{"compound": "gaseous LaCl2I", "system": "name: dichloroiodolanthanum", "method": "binary-encounter-Bethe (BEB) theory on G0W0 levels//ωB97X-D3(BJ)", "remark": "not checked against measurements", "electron-impact ionization rate coefficient (Maxwellian electrons, kT = 2 eV) [m³/s]": 7.3e-16, "electron-impact ionization rate coefficient (Maxwellian electrons, kT = 3 eV) [m³/s]": 5.7e-15, "electron-impact ionization rate coefficient (Maxwellian electrons, kT = 5 eV) [m³/s]": 3.3e-14, "electron-impact ionization rate coefficient (Maxwellian electrons, kT = 10 eV) [m³/s]": 1.5e-13}